Simulation summary

With MACE-MPA-0 (machine-learned potential), we obtain for BaCuGe2 in R-3m (remark: without LO-TO splitting) a highest Γ-point phonon frequency of 157 1/cm. Calculations on TaCo2Cu in Fm-3m with GGA-PBEsol (remark: without LO-TO splitting) yield a highest Γ-point phonon frequency of 252 1/cm. Calculations on Ca2PtCuAl4 in Amm2 with r²SCAN (remark: without LO-TO splitting) yield a highest Γ-point phonon frequency of 339 1/cm. Calculations on Cs4InCuAs2 in C2/m with PET-OMAD-S (machine-learned potential) (remark: without LO-TO splitting) yield a highest Γ-point phonon frequency of 246 1/cm. With MACE-MPA-0 (machine-learned potential), we obtain for KVSe2 in P6_3/mmc (remark: without LO-TO splitting) a highest Γ-point phonon frequency of 258 1/cm. Calculations on CdSn5Te6 in C2/m with MACE-MPA-0 (machine-learned potential) (remark: without LO-TO splitting) yield a highest Γ-point phonon frequency of 118 1/cm. With MACE-MPA-0+D3(BJ) (machine-learned potential), we obtain for C3H5ClN2S in P2_1/c (remark: doubtful: it relaxed to a cell whose proportions differ from the given one's by over 8%; without LO-TO splitting) a highest Γ-point phonon frequency of 3243 1/cm. With MACE-MPA-0 (machine-learned potential), we obtain for TiTa2C in Cmmm (remark: without LO-TO splitting) a highest Γ-point phonon frequency of 569 1/cm. With PET-OMat-S+D3(BJ) (machine-learned potential), we obtain for C20H13Br2N in P-1 (remark: without LO-TO splitting) a highest Γ-point phonon frequency of 3143 1/cm. With PET-OMat-S (machine-learned potential), we obtain for NbZr2TiN2 in Amm2 (remark: without LO-TO splitting) a highest Γ-point phonon frequency of 543 1/cm. With PET-OMat-S (machine-learned potential), we obtain for HfTiN2 in Pmmn (remark: without LO-TO splitting) a highest Γ-point phonon frequency of 556 1/cm. Calculations on TaMoAuAl5 in Pmm2 with GGA-PBEsol (remark: without LO-TO splitting) yield a highest Γ-point phonon frequency of 375 1/cm.